{"compound": "K atom inserted into amorphous CaMgSi2O6", "system": "defect charge +1, energetically preferred site of each cell, arithmetic mean over cells", "method": "r2SCAN", "remark": "this method missed its lab check; a learned potential made the glass", "minimum interatomic distance to K [Å]": 2.59}
{"compound": "K atom inserted into amorphous La2Si2O7", "system": "defect charge +1, energetically preferred site of each cell, arithmetic mean over cells", "method": "r2SCAN", "remark": "this method missed its lab check; a learned potential made the glass", "minimum interatomic distance to K [Å]": 2.55}
{"compound": "potassium interstitial in amorphous hydrogenated silicon, 10 at.% hydrogen", "system": "defect charge +1, energetically preferred site of each cell, arithmetic mean over cells", "method": "r2SCAN", "remark": "this method missed its lab check; a learned potential made the glass", "minimum interatomic distance to K [Å]": 2.45}
{"compound": "an extra K atom in amorphous MgSiO3", "system": "charge +1, mean over cells' lowest sites", "method": "r2SCAN", "remark": "this method missed its lab check; a learned potential made the glass", "minimum interatomic distance to K [Å]": 2.54}
{"compound": "K atom inserted into amorphous TiO2", "system": "defect charge +1, energetically preferred site of each cell, arithmetic mean over cells", "method": "r2SCAN", "remark": "this method missed its lab check; a learned potential made the glass", "minimum interatomic distance to K [Å]": 2.51}